DFT results

RbLuO2 in R-3m by r2SCAN+D4 -> theoretical widest gap near the Fermi level 3.823 eV, theoretical gap between filled and empty levels 3.823 eV
Al13Os4 in C2/m by r2SCAN meta-GGA -> lattice constant a 17.57 Å, lattice constant b 4.211 Å, lattice constant c 7.793 Å, β of the conventional cell 116.0 °